Simulation summary

ReNbSi [Ima2, no. 46], crystal structure from r2SCAN, cell edges c, a, b in order of increasing length
functional: DFT-PBEsol
G/A (ballistic) across (001): 0.187 ×10¹⁵ S/m²
G/A (ballistic) across (100): 0.250 ×10¹⁵ S/m²
G/A (ballistic) across (010): 0.214 ×10¹⁵ S/m²
G/A (ballistic) across (110): 0.243 ×10¹⁵ S/m²
G/A (ballistic) across (101): 0.231 ×10¹⁵ S/m²
G/A (ballistic) across (011): 0.199 ×10¹⁵ S/m²